Calculated properties

DFT-HSE06 gives Pd interstitial within a freestanding 2H-MoS₂ monolayer (remark: the same atoms are lower as another defect; a hybrid suits the metal reservoir poorly; not checked against measurements) a formation enthalpy of the neutral defect with respect to fcc Pd of 6.82 eV.
rev-vdW-DF2 gives the Na adatom defect in free-standing monolayer WSe₂ (2H phase) (remark: depends on the cell's size; not checked against measurements) a neutral defect formation energy referenced to bcc Na of 0.26 eV.
rev-vdW-DF2 gives Y_S point defect in suspended monolayer 2H-WS₂ (remark: not checked against measurements) a formation energy when neutral (from hcp Y and α-S) of 1.99 eV.